Computed values

Calculations on Ag_Cu (site 2 of 2) in SnCu2Cl6 (No. 146) (1 in 8) with r2SCAN+D3(BJ) yield a lattice parameter along the a axis of 6.406 angstrom, a c-axis length of 17.57 angstrom, a ⟨d⟩ from the doped site to its 3 NNs of 2.498 angstrom and a relative change in mean atomic volume of 1.142 %.
Calculations on the (010) facet of Ru2Ag3LiO6 (No. 12) (8.9 Å film) with GGA-PBEsol yield a magnetization M of 0.2 μ_B/atom.
Calculations on Ag4Au4Al (Cm) with r²SCAN yield an E_f of -0.1 eV atom⁻¹.
With PBEsol+DMFT, we obtain for Ag_Bi in rhombohedral FeBiO3 (No. 161) (1 in 6) a largest long-lived d-shell local moment in the paramagnetic state of 4.663 μ_B and an instantaneous d-shell moment (maximum over sites) of 4.694 μ_B.
With LDA, we obtain for the (010) facet of Co2NbScSb2 (No. 31) (8.4 Å film) (remark: doubtful: it includes the strain energy of another functional's geometry) a specific surface energy of 2.4 J m-2.
Calculations on Ti2Ge (No. 140) with HSE06 yield a calculated energy band gap of 0.0 eV.
With rev-vdW-DF2, we obtain for Al_Ge in La4GeTe3 (No. 65) (1 in 4) a DOS within ~0.4 eV of E_F of 0.445 states/eV per atom.
Calculations on BaMgAsH (P4/nmm) with BEEF-vdW yield an E_f of -0.8 eV atom⁻¹.
With r2SCAN+D3(BJ), we obtain for N_S (site 2 of 3) in PdTa2S6 (No. 12) (1 in 18) a lattice parameter along the a axis of 11.89 angstrom, a lattice constant b of 3.228 angstrom, a c-axis length of 9.890 angstrom, a ⟨d⟩ from the doped site to its 3 NNs of 2.024 angstrom and a relative change in mean atomic volume of -1.528 %.
Calculations on Au substituting for In in In2Si2O7 (C2/m) (1 in 6) with HSE06 yield a calculated maximum bandgap in the neighbourhood of the Fermi energy of 2.744 eV and a calculated E_LUMO − E_HOMO of 2.744 eV.
With r²SCAN, we obtain for NiRu2Ba3O9 (No. 164) (remark: not the ground state) a largest local magnetic moment (spin contribution) of 1.730 μ_B.
With r²SCAN, we obtain for Na_Sr (10-fold site) in palmierite-type V2Sr3O8 (1 in 6) a lattice parameter along the a axis of 5.607 angstrom, a c-axis length of 20.01 angstrom, a ⟨d⟩ from the doped site to its 10 NNs of 2.732 angstrom and a relative change in mean atomic volume of -0.610 %.
With GGA-PBEsol, we obtain for Si substituting for Ga (site 2 of 3) in Sr2Pt3AuGa4 (C222) (1 in 12) a DOS within ~0.4 eV of E_F of 0.497 states/eV per atom.
With MS0, we obtain for the (100) facet of Ni2YbB2C (No. 139) (3.5 Å film) a DOS within ~0.2 eV of E_F of 0.400 states/eV per atom.
Calculations on the (110) surface of RbScO2 (I-42d) (4.2 Å film) with GGA-PBEsol yield a specific surface energy of 1.0 J m-2.
Calculations on Zn3Au2Sc2 (No. 12) with GGA-PBEsol yield a DOS within ~0.2 eV of E_F of 0.522 states/eV per atom, a Voigt–Reuss–Hill shear modulus of 43.82 GPa, an E_VRH of 116.0 GPa, a Poisson's ratio (Voigt–Reuss–Hill average) of 0.324, a longitudinal sound speed in the polycrystalline material of 4.235 km/s and a speed of sound (shear waves, polycrystal) of 2.160 km/s.
Calculations on Ru_Co in CoTaGe (No. 216) (1 in 8) with HSE06 (remark: doubtful: it includes the strain energy of another functional's geometry) yield an energy of substitution of 0.9 eV.
With GGA-PBEsol, we obtain for a neutral Ni vacancy (5-fold site) in Ni5Si3 (P63/mcm) (32-atom cell) (remark: doubtful: the average over energy may be far from the value at the Fermi level itself, and can even change the other way) a DOS within ~0.4 eV of E_F of 0.380 states/eV per atom.
With HSE06, we obtain for the (010) surface of La3NiSi3 (Imm2) (8.7 Å film) a calculated energy band gap of 0.0 eV.
Calculations on IrNi3Se8 (P-3m1) with MS-PBEl yield a DOS within ~0.4 eV of E_F of 0.395 states/eV per atom.
With LDA, we obtain for the (101) facet of ordered Ti2Ge0.5Si0.5 (No. 124) (7.7 Å film) a DOS within ~0.2 eV of E_F of 0.987 states/eV per atom.
With GGA-PBEsol, we obtain for Fe5Ta4Sc (No. 123) a calculated energy band gap of 0.0 eV.
Calculations on the (110) facet of ordered Ba0.5Ca1.5Ge (No. 26) (8.6 Å film) with HSE12+SOC yield an EA of 2.0 eV.
With r2SCAN+D3(BJ)-ATM, we obtain for Zr substituting for Bi (site 2 of 2) in BiTaO4 (P-1) (1 in 4) an energy of substitution of -4.2 eV.